At the r2SCAN level, the oxygen vacancy with an added hydrogen atom near the interface of Al2O3 deposited on GaN(0001) (depth 2.7 Å in a-Al2O3 from interface 1 with the Ga face (0001) of GaN) (remark: one site in one model; includes a wider rearrangement of the stack; a lower structure may be missing; not checked against measurements) shows an E_b,H (positive if bound) w.r.t. interstitial H 5.1 Å into amorphous Al2O3 at E_F = E_C(GaN) of 0.02 eV.